| Compound | Symmetry | System | Method | BSE refractive index at 589 nm |
|---|---|---|---|---|
| Ga$_3$BN$_4$ | No. 215 | - | HSE06+BSE | 2.422 |
| SrPbCd2O2S2 | P3m1 | - | HSE06+BSE | 2.753 |
| potassium indium oxide KInO$_2$ | No. 194 | - | HSE06+BSE | 2.056 |
| MgLa$_2$SiO$_6$ | No. 87 | - | HSE06+BSE | 2.134 |
| Ba$_2$MgTeO$_6$ | No. 12 | in the Sr$_2$MgTeO$_6$ lattice | HSE06+BSE | 1.997 |
| silver lead bromide AgPbBr$_3$ | No. 6 | +2.4% equibiaxial strain in (001) | HSE06+BSE | 2.349 |
| ordered Mg$_{0.5}$Zn$_{0.5}$O | No. 65 | under 3 GPa | HSE06+BSE | 1.903 |
| cubic pyrochlore Cd$_2$Nb$_2$O$_7$ | - | - | HSE06+BSE | 2.508 |